tetragonal Ca$_4$LaAg$_5$ [P4/mmm] / r2SCAN / Bader partial charge averaged over Ca sites 1.34 e / Bader partial charge averaged over La sites 1.27 e / Bader partial charge averaged over Ag sites -1.32 e
monoclinic Rb$_2$Sb$_2$OF$_{10}$ [P2$_1$/c] / r2SCAN / Bader partial charge averaged over Rb sites 0.94 e / Bader partial charge averaged over Sb sites 3.35 e / Bader partial charge averaged over O sites -1.26 e / Bader partial charge averaged over F sites -0.73 e
stronalsite (Na$_2$SrAl$_4$Si$_4$O$_{16}$) / r2SCAN / Bader partial charge averaged over Na sites 0.89 e / Bader partial charge averaged over Sr sites 1.71 e / Bader partial charge averaged over Al sites 2.58 e / Bader partial charge averaged over Si sites 3.33 e / Bader partial charge averaged over O sites -1.70 e
orthorhombic AgZn$_2$Al [Pmm2] / r2SCAN / Bader partial charge averaged over Ag sites -0.48 e / Bader partial charge averaged over Zn sites -0.10 e / Bader partial charge averaged over Al sites 0.69 e
Sr4Cu2Al3 [C2/m] / r2SCAN / Bader partial charge averaged over Sr sites 1.03 e / Bader partial charge averaged over Cu sites -1.65 e / Bader partial charge averaged over Al sites -0.28 e
trigonal CsBiCdI$_6$ [P312] / r²SCAN+rVV10 / Bader partial charge averaged over Cs sites 0.84 e / Bader partial charge averaged over Bi sites 1.22 e / Bader partial charge averaged over Cd sites 0.92 e / Bader partial charge averaged over I sites -0.50 e
Sr2RhAu3Ga4 [P-4m2] / r2SCAN / Bader partial charge averaged over Sr sites 1.43 e / Bader partial charge averaged over Rh sites -0.68 e / Bader partial charge averaged over Au sites -1.15 e / Bader partial charge averaged over Ga sites 0.31 e
triclinic VNICl$_3$ [P-1] / r²SCAN+U+rVV10 / Bader partial charge averaged over V sites 1.92 e / Bader partial charge averaged over N sites -0.92 e / Bader partial charge averaged over I sites 0.66 e / Bader partial charge averaged over Cl sites -0.56 e
NaGa2Br3 [I4/mmm] / r²SCAN+rVV10 / Bader partial charge averaged over Na sites 0.88 e / Bader partial charge averaged over Ga sites 0.66 e / Bader partial charge averaged over Br sites -0.73 e
LaAcH6 [R-3m] / r2SCAN / Bader partial charge averaged over La sites 1.89 e / Bader partial charge averaged over Ac sites 1.99 e / Bader partial charge averaged over H sites -0.65 e
tetragonal LaRu$_2$Ga$_2$ [I4/mmm] / r2SCAN / Bader partial charge averaged over La sites 1.56 e / Bader partial charge averaged over Ru sites -0.77 e / Bader partial charge averaged over Ga sites -0.01 e
tetragonal ordered Ta$_{0.5}$Nb$_{2.5}$Sn [P-4m2] / r2SCAN / Bader partial charge averaged over Ta sites 0.22 e / Bader partial charge averaged over Nb sites 0.34 e / Bader partial charge averaged over Sn sites -0.96 e
orthorhombic La$_6$Mg$_5$Bi [Cmmm] / r2SCAN / Bader partial charge averaged over La sites 0.78 e / Bader partial charge averaged over Mg sites -0.59 e / Bader partial charge averaged over Bi sites -1.75 e
monoclinic GeIrS$_4$ [C2/m] / r²SCAN+rVV10 / Bader partial charge averaged over Ge sites 1.33 e / Bader partial charge averaged over Ir sites 0.67 e / Bader partial charge averaged over S sites -0.50 e
Pb2HgO2Cl2 [C2/m] / r²SCAN+rVV10 / Bader partial charge averaged over Pb sites 1.37 e / Bader partial charge averaged over Hg sites 0.94 e / Bader partial charge averaged over O sites -1.13 e / Bader partial charge averaged over Cl sites -0.72 e
orthorhombic La$_2$Mg$_3$SiP$_6$ [Pnma] / r2SCAN / Bader partial charge averaged over La sites 1.68 e / Bader partial charge averaged over Mg sites 1.64 e / Bader partial charge averaged over Si sites 1.96 e / Bader partial charge averaged over P sites -1.71 e